DFT results

DFT (PBEsol) predicts that CdSiCl<sub>6</sub> (space group R-3) has a volume of 21.7 Å³/atom.
SCAN predicts that cubic perovskite BaNbO<sub>3</sub> (space group Pm-3m) (pressure: 6 GPa) has a density of states within about 0.2 eV of the Fermi level of 0.246 states/eV per atom.
rev-vdW-DF2 gives BS (space group Fmm2) a reflectance at 589 nm of 21.38 %, a refractive index at 589 nm of 2.720, an extinction coefficient at 589 nm of 0.000, a refractive index at 193 nm of 3.906 and an extinction coefficient at 193 nm of 2.997.
r2SCAN+rVV10 gives MoTlOCl4 (space group C2) (+3% uniaxial strain along [001], other dimensions held) a mean distance to the nearest neighbour of 2.297 Å, a shortest distance from O to its first shell of neighbours of 1.695 Å and a longest distance from O to its first shell of neighbours of 1.695 Å.
DFT (PBEsol) predicts that MgGeZn<sub>4</sub>O<sub>6</sub> (space group P3) has an energy of formation of -1.59 eV/atom.
DFT (r2SCAN) predicts that spinel ZnGa<sub>2</sub>O<sub>4</sub> (space group Fd-3m) (uniaxial strain ε = -0.8% along [001]) (remark: doubtful) has a hole mass (harmonic mean over directions) of 1.601 m_e.
DFT (r2SCAN) predicts that Cd<sub>5</sub>Zn<sub>2</sub>Se<sub>7</sub> (space group R3m) has a hole mass (harmonic mean over directions) of 0.279 m_e.
hybrid DFT (HSE06) predicts that LaAuSe (space group P4/nmm) has a calculated smallest direct gap of 1.867 eV.
RPA@r2SCAN predicts that TaW<sub>7</sub> (space group I4/mmm) (remark: doubtful: it includes the strain energy of another functional's geometry) has an energy of formation of -0.06 eV/atom.
DFT-LDA predicts that Ni<sub>5</sub>Cu<sub>3</sub> (space group Cmmm) has a density of states within about 0.2 eV of the Fermi level of 1.348 states/eV per atom, a spin polarisation near the Fermi level of -39.29 % and a largest spin moment on one atom of 0.383 μB.
LAK predicts that WCo<sub>2</sub>Zn (space group P4/mmm) ((001) plane strained biaxially by -2.4%, remaining dimensions unchanged) has a density of states within about 0.2 eV of the Fermi level of 0.548 states/eV per atom and a mean Fermi velocity of 5.087 10⁵ m/s.
DFT (r2SCAN) gives InZrCu<sub>4</sub> (space group F-43m) an energy of formation of -0.16 eV/atom.
PET-MAD-S 1.6 (machine-learned potential) gives Na2CAs2 (space group I4/mmm) (remark: without LO-TO splitting) a top optical phonon of 1004 cm-1.
DFT (PBEsol) predicts that In<sub>5</sub>GaAs<sub>3</sub>Sb<sub>3</sub> (space group Pmm2) ((100) biaxial strain, ε = +0.75%) has an energy relative to the unstrained cell of 1.006 meV/atom and a mean in-plane stress, positive in tension of 0.723 GPa.
GFN1-xTB (tight binding) gives C<sub>3</sub>Si (space group Pmma) ((001) biaxial strain, ε = +3%) an energy relative to the unstrained cell of 23.13 meV/atom and a mean in-plane stress, positive in tension of 14.37 GPa.
MS-PBEl predicts that Sc3RhGaAl2SnGe (space group Ima2) has a density of states within about 0.4 eV of the Fermi level of 0.346 states/eV per atom.
hybrid DFT (HSE06) gives Sr<sub>2</sub>MgO<sub>2</sub>I<sub>2</sub> (space group C2/m) ((001) biaxial strain, ε = +1%) a lattice constant a of 12.25 Å, a lattice constant b of 4.186 Å, a lattice constant c of 8.250 Å, a density of 4.517 g/cm³, a mean distance to the nearest neighbour of 2.428 Å and a shortest distance from Mg to its first shell of neighbours of 1.910 Å.
hybrid DFT (HSE06) predicts that Sc<sub>3</sub>Ga<sub>2</sub>Al<sub>2</sub>N<sub>7</sub> (space group R3m) (at the lattice parameters of Sc<sub>3</sub>In<sub>2</sub>Al<sub>2</sub>N<sub>7</sub>) has a calculated smallest direct gap of 2.475 eV.
DFT (PBEsol) gives Fe<sub>3</sub>CoNi<sub>2</sub> (space group C2/m) a net moment of 1.69 μB/atom.
HISS predicts that Re<sub>3</sub>Si (space group Pm-3n) has a density of states within about 0.2 eV of the Fermi level of 0.689 states/eV per atom.
DFT-LDA gives ScFeC2 (space group Amm2) (remark: doubtful: differences from other cells or methods may come from unequal k-meshes, smearings or other settings) a magnetocrystalline anisotropy (positive for an easy axis) of -0.004 meV/atom and a magnetocrystalline anisotropy per volume (positive for an easy axis) of -0.071 MJ/m³.
PET-OMat-S (machine-learned potential) gives ordered Cs<sub>0.5</sub>Rb<sub>0.5</sub>MgSb<sub>0.5</sub>P<sub>0.5</sub> (space group P-3m1) a volume of 36.3 Å³/atom.
LAK predicts that ordered SrMgSi<sub>0.5</sub>Ge<sub>0.5</sub> (space group P2<sub>1</sub>/m) has a calculated band gap of 0.00 eV.
In the lab, unstrained SrO (NaCl type, Fm-3m) shows a smallest direct gap of 5.79 eV (single crystal, 2 K, direct gap at X point). SCAN gives rocksalt SrO ((110) plane strained biaxially by +3%, remaining dimensions unchanged) a calculated smallest direct gap of 3.902 eV.
DFT (PBEsol) predicts that Sr<sub>4</sub>GeS<sub>5</sub> (space group I4/m) has an energy of formation of -1.77 eV/atom.
DFT (PBEsol) predicts that CaEu<sub>2</sub>Al<sub>6</sub>Ge<sub>6</sub> (space group P-31m) ((0001) plane strained biaxially by -4.5%, remaining dimensions unchanged) has a density of states within about 0.4 eV of the Fermi level of 0.939 states/eV per atom, a spin polarisation near the Fermi level of 86.79 %, a largest spin moment on one atom of 6.502 μB, an energy relative to the unstrained cell of 53.11 meV/atom and a mean in-plane stress, positive in tension of -9.746 GPa.
DFT (PBEsol) predicts that Co<sub>3</sub>PtPdNi<sub>7</sub> (space group Pmmm) has a density of states within about 0.4 eV of the Fermi level of 1.398 states/eV per atom, a spin polarisation near the Fermi level of -69.94 % and a largest spin moment on one atom of 1.729 μB.
PET-MAD-S 1.6 (machine-learned potential) gives La3Au3AsP2H3 (space group R3) an energy of formation of -0.89 eV/atom.
DFT (r2SCAN) gives Au<sub>3</sub>Bi (space group Pmmn) a bulk modulus of 94 GPa.
MACE-MPA-0 (machine-learned potential) gives ordered In<sub>0.5</sub>Ga<sub>0.5</sub>Bi (space group Amm2) a volume of 35.7 Å³/atom.
PBEsol+DMFT predicts that Mn<sub>3</sub>Sn (space group Fm-3m) (remark: not the ground state) has a largest lasting moment of a d shell in the paramagnet of 3.081 μB and a largest instantaneous moment of a d shell of 3.344 μB.
DFT (r2SCAN) gives ordered Sn<sub>0.5</sub>Ge<sub>0.5</sub>Se<sub>0.5</sub>Te<sub>0.5</sub> (space group Pmmm) (pressure: 4 GPa) a lattice constant a of 5.880 Å, a lattice constant b of 5.886 Å, a lattice constant c of 5.887 Å, a density of 6.487 g/cm³, a mean distance to the nearest neighbour of 2.940 Å and a shortest distance from Sn to its first shell of neighbours of 2.940 Å.